DFT results

## nitrogen-doped 4H-SiC (P6_3mc) containing 3.0×10²¹ cm⁻³ of substitutional N_Si (6.25% of that sublattice), periodic array of neutral dopants, site beside 4 C (quasi-cubic), at the undoped r2SCAN lattice, site symmetry m, no spin-orbit coupling
r2SCAN results
remark: not checked against measurements; another form is close in energy, and other methods may prefer it; the valence band edge is ill-defined
calculated mean energy of the minority-spin N p level in the gap (above the valence band edge): 1.73 eV
calculated bottom of the minority-spin N p level in the gap (above the valence band edge): 1.33 eV
calculated top of the minority-spin N p level in the gap (above the valence band edge): 2.15 eV
filling of the minority-spin N p level in the gap: 0.0 %
share on N of the minority-spin N p level in the gap: 40 %